CLu3Sn (Pm-3m) by r2SCAN -> formation energy from the elements -0.77 eV per atom